According to DFT-r2SCAN, manganese impurity at the CSL Σ3 (112)[1-10] symmetric tilt boundary in face-centred cubic iridium (solute swapped for an Ir atom 3.7 Å from the plane of the boundary, one per 0.72 nm² of boundary area) (remark: this method missed its lab check) has a segregation energy from a substitutional site in bulk Ir (negative if bound) of -0.06 eV.